[PBEsol + Boltzmann transport with a constant mean free path] palladosilicide (Pd2Si), relaxed using the r2SCAN functional (remark: the same calculation in r2SCAN missed its lab check; the mean Hall coefficient's sign depends on the scattering that is assumed): ordinary low-field Hall coefficient R_H for B ∥ a at 295 K (negative for electrons) = 5.85 ×10⁻¹⁰ m³/C, low-field ordinary R_H (295 K, H ∥ c) = -4.89 ×10⁻¹⁰ m³/C, 295 K ordinary Hall coeff. (low field, avg. over directions, − for electrons, + for holes) = 2.27 ×10⁻¹⁰ m³/C